First-principles data

- tetragonal tantalum phosphide (TaP4) (space group P4/mmm), (101)-oriented surface, 8.1 Å slab: r2SCAN meta-GGA (remark: doubtful: it includes the strain energy of another functional's geometry) surface energy 0.81 J/m²